orthorhombic Ca2Pd2Sb in Fdd2, (131) surface plane by r²SCAN -> surface energy 0.81 J/m²